Computed values

Compound, Space group, System, experimental value, Functional, Remark, Result
Mg2CoZn2Ag, C2/m, -, -, r²SCAN+rVV10, -, density of states within about 0.2 eV of the Fermi level 0.407 states/eV per atom
triclinic AlClI2, P1, -, -, LDA, doubtful: it includes the strain energy of another functional's geometry, energy of formation -1.2 eV/atom
orthorhombic CsPSO2, Immm, -, -, r2SCAN, doubtful, hole mass (harmonic mean over directions) 2.825 m_e
trigonal TiHfOS, P-3m1, -, -, MACE-MPA-0 (machine-learned potential), without LO-TO splitting, top optical phonon 380 cm-1
rhombohedral VSr3PO8, R3m, -, -, r²SCAN+D3(BJ)-ATM, -, volume 13 Å³/atom
orthorhombic MoB, -, under biaxial strain of +1% in the (010) plane, "unstrained MoB (β, Cmcm): band gap = 0 eV (metallic, no gap)", r2SCAN, -, calculated band gap 0.0 eV
tetragonal GaCd2AgTe4, I-42m, under biaxial strain of +0.5% in the (001) plane, -, DD-r²SCANH, -, calculated smallest direct gap 1.512 eV
cubic AlTiIrNb, F-43m, -, -, r2SCAN, not the ground state, energy of formation -0.6 eV/atom
orthorhombic ordered Cd0.5Zn0.5Te, Pmn2_1, -, -, r2SCAN, -, volume 32 Å³/atom
orthorhombic Al6Mn3V2Nb, Imm2, -, -, MACE-MPA-0 (machine-learned potential), -, energy of formation -0.2 eV/atom
monoclinic Ga3BNSb3, Cm, -, -, MACE-MPA-0 (machine-learned potential), doubtful: it relaxed to a cell whose proportions differ from the given one's by over 8%, shear modulus (Hill average) 10.00 GPa; Young's modulus (Hill average) 27.27 GPa; Poisson's ratio (Hill average) 0.363; longitudinal speed of sound in a polycrystal 2.920 km/s; transverse speed of sound in a polycrystal 1.353 km/s; elastic Debye temperature 160.1 K
NbCuRhAl, P4mm, -, -, WC, doubtful: it includes the strain energy of another functional's geometry, energy of formation -0.4 eV/atom
chalcopyrite CuGaS2, I-42d, "-3% uniaxial strain along [110], other dimensions held", -, PET-OMat-S (machine-learned potential), -, "energy relative to the unstrained cell 7.183 meV/atom; uniaxial stress, positive in tension -4.148 GPa"
cubic GaPtGe, F-43m, using the CoGaGe cell parameters, -, HSE06, -, density of states within about 0.2 eV of the Fermi level 0.263 states/eV per atom; mean Fermi velocity 11.55 10⁵ m/s
orthorhombic ThCa2S4, Cmmm, -, -, HSE06+BSE, -, refractive index at 589 nm with excitons 2.439
CuPtF6, R-3, -, -, SevenNet-0 (machine-learned potential), -, lowest optical phonon at the zone centre (negative if imaginary) 95.99 cm⁻¹
rhombohedral ZnSiAs2, R3m, pressure: 1.5 GPa, -, HSE06, -, lowest optical phonon at the zone centre (negative if imaginary) 64.69 cm⁻¹
rhombohedral GaInSSe2, R3m, -, -, B3PW91, -, calculated smallest direct gap 1.819 eV
Hf3IrAl3Si2, P-62m, -, -, MACE-MPA-0 (machine-learned potential), -, bulk modulus 153 GPa
AcHgO6I, P312, -, -, DD-RSH-CAM, -, calculated band gap 4.7 eV
tetragonal Fe2Sb, P4/nmm, -, -, N12, -, calculated band gap 0.0 eV
hexagonal KSe, P-6m2, -, -, PET-MAD-S 1.6 (machine-learned potential), -, volume 35 Å³/atom
BaRu2AsP, I4mm, -, -, HISS, -, volume 20 Å³/atom
rhombohedral ordered BeMgSe1.5Te0.5, R3m, -1% [1-100] uniaxial strain, -, LDA, -, calculated smallest direct gap 0.959 eV
rhombohedral ordered AlAs0.4P0.6, R3m, -, -, PBEsol, -, energy of formation -0.5 eV/atom
trigonal Bi2Ba3, P-3m1, -, -, SevenNet-0 (machine-learned potential), -, volume 48 Å³/atom
trigonal ordered TaMoS3.5Se0.5, P3m1, -, -, rVV10, -, density of states within about 0.4 eV of the Fermi level 0.356 states/eV per atom; shear modulus (Hill average) 28.60 GPa; Young's modulus (Hill average) 73.11 GPa; elastic constant C11 186.7 GPa; elastic constant C12 58.99 GPa; elastic constant C13 11.35 GPa
monoclinic Ta3Ti, C2/m, -, -, r2SCAN, -, density of states within about 0.4 eV of the Fermi level 1.465 states/eV per atom; highest zone-centre vibration of the computed cell 225.7 cm⁻¹
Al3BN2P2, P-4m2, +2.4% biaxial strain in the (001) plane, -, PET-OMat-S+D3(BJ) (machine-learned potential), -, "energy relative to the unstrained cell 8.595 meV/atom; mean in-plane stress, positive in tension 4.401 GPa"
rhombohedral Au3LiNa2C6, R32, -, -, PBEsol, -, mean electron mass 0.29 m_e
orthorhombic Zr2LuY3P6, Amm2, -, -, PBEsol, doubtful: it relaxed to a cell whose proportions differ from the given one's by over 8%, energy of formation -1.6 eV/atom
monoclinic TaHf3Se6Te2, P2/m, -, -, HSE06+D3(BJ), -, energy of formation -1.2 eV/atom